Calculated properties

The ligand transfer F* + Ga(CH3)3 → CH3* + GaF(CH3)2, which hands CH3 to a top Hf atom (originally bonded to 6 F) on (100) facet of HfF4 (surface unit cell of 1.52 nm²) was studied in transition-state theory on rev-vdW-DF2//r2SCAN+rVV10 (remark: r2SCAN+rVV10 missed its lab check on barriers; a lower path may exist; the products lie above the transition state), where its log10 of the rate in s⁻¹ at which a free site reacts over the barrier with the gas at 1 Torr, 250 °C equals 4.0, its log10 of the rate in s⁻¹ at which a free site reacts over the barrier with the gas at 1 Torr, 350 °C equals 3.2, its log10 of the rate coefficient in s⁻¹ for crossing the activation barrier from the adsorbed state, 150 °C equals 10.6, its log10 of the rate coefficient in s⁻¹ for crossing the activation barrier from the adsorbed state, 250 °C equals 10.9 and its log10 of the rate coefficient in s⁻¹ for crossing the activation barrier from the adsorbed state, 350 °C equals 11.1.
Within r²SCAN, a Zn atom (bonded to 4 O; 3.02 Å from the defect) at interstitial H (charge -1; as H on metal; nearest metals Ga at 1.5 Å, Ga at 2.6 Å, Zn at 2.9 Å, Zn at 3.0 Å and Ga at 3.1 Å) in amorphous Ga-Zn oxide (Ga:Zn = 1:2) (remark: such values missed their lab check; a learned potential made the glass; usually not the lowest form at this charge; includes a lasting rearrangement of the glass) is found to have a ⁶⁷Zn NQCC (C_Q) of 14.7 MHz and an electric-field-gradient (EFG) asymmetry η of 0.80.
Within r²SCAN, MgZnO2 (Pmc21) with Zr on 6.25% of the Mg sites (1.3×10²¹ cm⁻³) (ordered alloy, periodic array of neutral dopants, at the undoped r2SCAN lattice) (remark: the same calculation in HSE06 missed its lab check) is found to have a [m_opt(SOC) − m_opt(no SOC)]/m_opt(no SOC) for the rigid-band pristine host with the same number of electrons of 0.0 %.
Within PBEsol, a molybdenum-vacancy complex (Mo(Au)–V(Au)) in face-centered cubic gold (in the lowest-energy configuration along its migration path) (remark: this method missed its lab check) is found to have a lowest principal elastic dipole moment (positive sign: defect expands the lattice) of -8.8 eV, a middle principal value of the elastic dipole tensor Pij (positive = expands the crystal) of -8.5 eV and an elastic dipole tensor, max. principal value (> 0 for expansion) of -8.5 eV.
the aqueous oxidation of the Ge-Ge bond of Ge(OGeH3)2(GeH3)-GeH3 (a cluster model of germanium under its native oxide) by HO2⁻ (1 M etchant, +3 explicit H2O, multi-step oxidation) was studied in ωB97M-V/C-PCM//B3LYP-D4 (remark: this method missed its lab check; ωB97M-V's barriers for Ge and SiGe are far above those from measured etch rates), where its Gibbs free energy barrier at 25 °C (largest rise from the reactants or any preceding minimum) equals 58.5 kJ mol⁻¹ and its lg(k/s⁻¹) per bond from Eyring theory at 25 °C and c(etchant) = 1 mol/L equals 2.5.
Within LAK on r2SCAN geometries, a Ga atom (bonded to 5 O; 3.27 Å from the defect) at an O vacancy (charge +2; the missing O was bonded to 3 In and 1 Ga; nearest metals In at 2.0 Å, In at 2.1 Å, Ga at 2.3 Å, In at 2.5 Å and Ga at 3.3 Å) in amorphous In-Ga oxide (In:Ga = 1:1) (remark: such values missed their lab check; a learned potential made the glass) is found to have a ⁷¹Ga QCC (C_Q) of -12.4 MHz.
An ordered monolayer of the sulfonic acid C8H18O3S (R-SO3H → RSO3* + H*, R = octyl, H* on a surface anion) on α-Al2O3 (surface orientation (1-102), no adsorbates) (packing density 4.11 molecules/nm², 1 per supercell) was studied in rev-vdW-DF2 (remark: this kind of calculation missed its lab check), where its molecular layer thickness, taken as the vertical distance from the uncoated surface's top atom to the layer's top atom, H not counted equals 10.1 Å.
F on an interstitial site at the Shockley partial with a 90° angle between Burgers vector and dislocation line in cubic silicon (Si) (Fd-3m) (Burgers vector 1/6⟨112⟩, line along ⟨110⟩, glide plane (111), core structure: glide set, with the single-period reconstruction, one defect per 15.4 Å of line) was studied in HSE06 on r2SCAN geometries (remark: not checked against measurements), where its stable q (core site, EF − EV = Eg/2) equals 1 e, its thermodynamically stable defect charge state in bulk, midgap Fermi level equals 1 e, its +1/-1 charge-state transition energy at the dislocation core, referenced to the bulk valence band edge equals 0.75 eV and its charge transition level ε(+1/-1) in the bulk, relative to the VBM equals 0.83 eV.
A Ga atom (bonded to 5 O at 1.84 to 2.06 Å) in amorphous In-Ga-Zn oxide (In:Ga:Zn = 2:3:1) (defect-free, quenched sample 6) was studied in r²SCAN (remark: such values missed their lab check; a learned potential made the glass), where its ⁷¹Ga QCC (C_Q) equals -17.6 MHz and its electric-field-gradient (EFG) asymmetry η equals 0.49.
Within rev-vdW-DF2//r2SCAN+rVV10, the ligand transfer F* + Zn(C2H5)2 → C2H5* + ZnF(C2H5), which hands C2H5 to a top Al atom (originally bonded to 5 F) on non-crystalline AlF3 (surface unit cell of 1.39 nm²) (remark: not checked against measurements; one site of one small amorphous model) is found to have an energy of the deepest well located, relative to the separated reactants of -1.19 eV and a reaction energy from the most strongly bound state found to the separated products of 1.79 eV.
Within r²SCAN, a gallium–hydrogen defect pair (Ga(Si)–H(i)) in 4H-silicon carbide (4H polytype, charge 0, on the Si site with 4 C at 1.89 to 1.90 Å, atom: C with 3 Si at 1.85 to 1.86 Å and 1 Ga at 1.92 Å, 1.9 Å from the defect) is found to have a ground-state partial charge on carbon from Bader analysis of -2.52 e and a Δq_Bader(C) relative to the pristine bulk of 0.25 e.
the reactant complex of the gas-phase abstraction Ru(MeCp)2 + Cl → Ru(cyclo[C(CH2)CHCHCHCH])(MeCp) + HCl (spin multiplicity 2) was studied in ωB97M-V//ωB97X-D3(BJ) (remark: not checked against measurements), where its ΔH_298 with respect to the isolated reactants equals -102.3 kJ mol⁻¹.
Within r²SCAN, magnesium- and molybdenum-codoped wurtzite GaN, with 12.5% and 4.17% of cation sites occupied, respectively (0 GPa, one Ga40Mg6Mo2N48 quasirandom supercell, spatially uniform +P to −P switching through P6_3/mmc) (remark: the same calculation in r2SCAN+rVV10 missed its lab check; real films switch at far lower fields) is found to have an Ec (intrinsic, max. path slope, forward) of 30.9 MV/cm and a theoretical intrinsic coercivity from the steepest slope of the polarization-reversal path, backward of 31.4 MV/cm.
Si on Hf's site in HfSiO4 (I41/amd) (net spin 0 μB at charge 0 and 1 μB at charge -1) was studied in HSE06, where its offset ΔQ of the potential energy curve minima for charge states 0 and -1 equals 5.05 amu^½ Å and its max. atomic displacement, 0/-1 equals 0.44 Å.
Within a mean-field microkinetic model on optB88-vdW//rev-vdW-DF2 (worse than guessing on published processes), thermal ALD of iridium on Ir(100) with Ir(CH2CHCH2)3 as the precursor, followed by O2 and then H2 (doses: 10 Pa for 2 s then 100 Pa for 10 s then 100 Pa for 10 s, with 5 s purges) (remark: this model missed its lab check; the model has no sink for the precursor's carbon, so any that stays limits growth; self-limited growth) is found to have a net Ir growth per cycle at 200 °C of 1.2 atoms/nm² and a net Ir growth per cycle at 300 °C of 1.1 atoms/nm².
a dangling bond on an N atom bonded to two Si and one Ga, near Si3N4/polar-GaN interfaces (1.3 Å deep in a-Si3N4 on Ga-face GaN (0001), interface 1) was studied in HSE06 (remark: one site in one model; the glass itself may hold the carrier; the carrier is trapped on other atoms nearby; involves a charge at which the stack's own anions bond to each other; this method missed its lab check), where its ε(+1/0) − E_VBM, GaN equals 0.99 eV.
the GaN (0001) face bearing NH3 on one in four first-layer Ga atoms and NH2 on all the others, once it has adsorbed 7.6 HF/nm² (surface unit cell of 1.05 nm²) was studied in r2SCAN+rVV10 (remark: from a provisional projection; the polar slab has an unscreened field), where its pre-modification mean ICOHP of the back bonds to N that survive, at surface Ga that becomes bonded to 1 added F equals -5.63 eV and its mean ICOHP per intact Ga–N back bond in the modified surface, surface Ga carrying 1 added F equals -5.83 eV.
Within HSE06 on r2SCAN geometries, an O atom (bonded to 2 In and 2 Zn; 2.49 Å from the defect) at an O vacancy with two H 4.1 and 4.2 Å away (charge 0; as two H on metals; the missing O was bonded to 4 In; the metals nearest to the vacant site are In at 2.3 Å, In at 2.6 Å, In at 2.6 Å, In at 2.8 Å and Zn at 3.0 Å) in amorphous In-Zn oxide (In:Zn = 1:2) (remark: such values missed their lab check; a learned potential made the glass) is found to have a ¹⁷O C_Q of 2.95 MHz.
the reaction AlClF2* → AlClF* + F* on Al-terminated D023-ZrAl3(110) was studied in harmonic transition-state theory on rev-vdW-DF2 (remark: this method missed its lab check on barriers), where its log10(k1/s⁻¹), forward step, T = 200 °C equals 7.8, its log10(k1/s⁻¹), forward step, T = 300 °C equals 8.8, its log10(k1/s⁻¹), forward step, T = 400 °C equals 9.4, its log10(k_rev/s⁻¹) at 300 °C, per site at unit coverages equals 10.6 and its base-10 logarithm of the reactive sticking coefficient at 300 °C equals 0.0.
Within PBEsol ΔSCF on r2SCAN geometries, a Ti atom (bonded to 3 N at 2.05 to 2.09 Å and 3 O at 2.13 to 2.18 Å; bonded to the added O; in the electrode's outer plane that the polarization points towards) at interstitial O (1.2 Å outside the electrode's outer plane that the polarization points towards) in a stack of orthorhombic Hf0.5Zr0.5O2 between TiN(111) electrodes with 5.6 more O per nm² (remark: atoms' shifts narrowly missed their lab check; one small model of the interface; the oxide has a head-to-head domain wall; includes a wider rearrangement of the stack; atoms move off their sites) is found to have a Ti 2p CLS vs. the same atom with the defect absent of 0.01 eV, a Ti 2p core-level shift in the initial-state approximation, with respect to the same atom in the absence of the defect of 0.01 eV and a screening part of the defect-induced Ti 2p core-level shift (same atom, with vs. without the defect) of 0.00 eV.
Within r2SCAN+rVV10//rev-vdW-DF2, the surface reaction Al(CH3CH(CH2)CH3)3Cl(ads) → Al(CH3CH(CH2)CH3)2Cl(ads) + CH3CH(CH2)CH3(ads) on RuAl(110) with mixed Al/Ru termination (remark: this method puts whole depositions too far uphill; the slab's lower magnetic state isn't used) is found to have a reaction energy at infinite separation of the adsorbed species of -1.69 eV.
Within ωB97M-V/SMD//B3LYP-D4 with no outer waters, Zn(C4H13N3)(H2O)3²⁺ (aq) (octahedral, singlet, ligand bound by 3 amine N; ligand, in any protonation state: diethylenetriamine) is found to have a net atomic charge of zinc from intrinsic atomic orbitals of 1.52 e, an intrinsic atomic orbital charge on the diethylenetriamine ligand of 0.31 e, an average intrinsic atomic orbital (IAO) charge per coordinated water molecule of 0.06 e and a maximum hydrogen IAO charge of 0.432 e.
a bilayer of WSSe (Se-W-S from the bottom) on WSSe (S-W-Se from the bottom) midway between AbA BcB and AbA CaC stacking (at -4% biaxial strain, sites lettered from the bottom, anions in capitals) was studied in rev-vdW-DF2 (remark: not checked against measurements; sensitive to the choice of valence shells), where its stacking energy relative to AbA BcB equals 11.96 meV per unit cell and its vertical separation between the closest atomic planes of neighboring layers equals 3.388 Å.
An ordered monolayer of the phosphonic acid C12H27O3P (R-PO(OH)2 → RPO3H* + ½ H2, R = dodecyl) on uncoated ZrN(100) substrate (packing density 3.18 molecules/nm², 1 per supercell) was studied in BEEF-vdW on rev-vdW-DF2 geometries (remark: not checked against measurements), where its SAM formation energy per molecule vs the unfunctionalized surface and gas-phase precursor (negative if exothermic) equals -4.36 eV and its surface work function prior to functionalisation equals 2.71 eV.
A Cl atom (bonded to W; Cl-W 2.36 Å) of intact adsorbed WCl5 on clean CoSi2(111) with the surface stacking sequence Si/Co/Si (θ = 0.91 nm⁻²) was studied in RPBE ΔSCF on r2SCAN+rVV10 geometries (remark: not checked against measurements; may be in another magnetic state; at best metastable, as a reacted form is lower; a charge-transfer final state, so the main line may lie higher), where its Cl 2p3/2 BE shift (after adding the work function of the surface without adsorbates, reference: Cl attached to H in HCl vapor) equals -5.00 eV.
Within rev-vdW-DF2, an ordered monolayer of the phosphonic acid C12H27O3P (R-PO(OH)2 → RPO3H* + ½ H2, R = dodecyl) on uncoated NiAl(110) substrate (packing density 4.33 molecules/nm², 1 per supercell) (remark: this kind of calculation missed its lab check; such changes were mostly too negative) is found to have a work function difference (coated minus uncoated) of -1.91 eV.
Within HISS, Ga vacancy point defect near the junction of GaN(0001) and Al0.25Ga0.75N lattice-coherent with it in the plane (6.1 Å into Al0.25Ga0.75N from interface 2, N-face GaN (000-1) / Al0.25Ga0.75N, 4-fold N coordination) (remark: one site in one model; a metastable level in HSE06; a broken-symmetry spin state; the same calculation in HSE06 missed its lab check) is found to have an ε(+1/0) − E_VBM, GaN of 1.33 eV.
Within ωB97M-V/SMD//B3LYP-D4, the aqueous cleavage of the Si-Ge bond of Si(GeH3)(OH)2-GeH3 (a cluster model of SiGe) by F⁻ (no further explicit waters, etchant at 1 mol/L, associative path) (remark: this method missed its lab check; in ωB97M-V/SMD it lies below a neighboring minimum, so is no barrier from that side; with so few waters the separated reactants lie too high, so the etchant seems too reactive) is found to have a Gibbs free energy of TS2 (Si–Ge bond cleavage) relative to the separated reactants at 25 °C of -58.5 kJ mol⁻¹.
An yttrium–nitrogen defect pair (Y(Al)–N(i)) in wurtzite aluminum nitride (charge-state-specific ground-state geometry) was studied in HSE06 (remark: not checked against measurements), where its defect level E(+1/0) − Ev, hydrostatic strain with ΔV/V₀ = -1.5% equals 1.792 eV, its defect level E(+1/0) − Ev, hydrostatic strain with ΔV/V₀ = +1.5% equals 1.834 eV, its Fermi level above EV at which the stable charge state changes between +1 and 0, with -2% biaxial strain in the (001) plane equals 1.994 eV, its Fermi level above EV at which the stable charge state changes between +1 and 0, with +2% biaxial strain in the (001) plane equals 1.628 eV, its thermodynamic transition level (+1/0) relative to the valence band maximum, uniaxial stress along [100] giving -1% strain, energetically preferred orientation equals 1.903 eV and its thermodynamic transition level (+1/0) relative to the valence band maximum, uniaxial stress along [100] giving +1% strain, energetically preferred orientation equals 1.807 eV.
Within rev-vdW-DF2, scission of surface-bound Zn(C2H5)2 into surface-bound Zn(C2H5) and C2H5 on Mo(110) predosed with Cl to 8.0 atoms/nm² (1.12 nm² surface supercell) (remark: the saddle has no imaginary mode on a rigid slab; the layer rearranges into a higher form than its reference, and a lower one may exist) is found to have a length of the breaking Zn-C bond in the transition state of 3.01 Å, a q_ads(TS), net Bader charge of -0.28 e and a zero-point vibrational energy correction to the forward reaction barrier of 0.00 eV.
Within RPBE//rev-vdW-DF2, atomic Cl adsorbed on Si-terminated IrSi(011) (axes b < a < c) precovered with 12.7 F per nm² (1.57 nm² surface supercell) (remark: the same calculation in rev-vdW-DF2 missed its lab check on clean surfaces; the surface itself rearranges; the layer rearranges into a lower form than its reference; an adsorbed state may be short-lived; the search may have missed a lower arrangement of the layer; may include a further rebuilding of the surface; the layer is metastable) is found to have a ΔE_ads (negative for stable adsorption) of -1.39 eV and a ΔΔE_ads vs. clean surface (positive = weaker binding) of 1.90 eV.
Within r2SCAN+rVV10, the band of the O-H stretch of OH bonded to Hf (one mode per cell) at the reacting site before the step O-H* + O-Hf(OH)3* → (O)2Hf(OH)2* + H2O (earlier: HfCl4 binds at O-H and loses Cl as HCl, then H2O replaces the grafted group's Cl with OH, releasing HCl (three times)) on hydroxylated monoclinic HfO2(-111), with 2.3 terminal OH and 2.3 bridging OH per nm² (1.3 nm² cell) is found to have a d_avg of the bonds involved in the stretching mode of 0.952 Å and a Cartesian IFC between the bonded atoms in the bond direction of 53.9 eV/Å².